First-principles data

When AgBiO2 in R-3m is calculated with DFT (PBEsol), the density is 9.696 g/cm³, the mean distance to the nearest neighbour is 2.439 Å, the lattice constant a is 3.575 Å, the lattice constant c is 16.19 Å and the mean distance from the Ag site to its 6 nearest neighbours is 2.524 Å.